compound & symmetry & case & functional & volume [Å³ per atom] \\
\hline
CoFeGeSiY & Pmn2_1 & 2 + 2 superlattice & r2SCAN & 15.1 \\
InSn & P4/nmm & 4 + 4 superlattice & PBEsol & 26.0 \\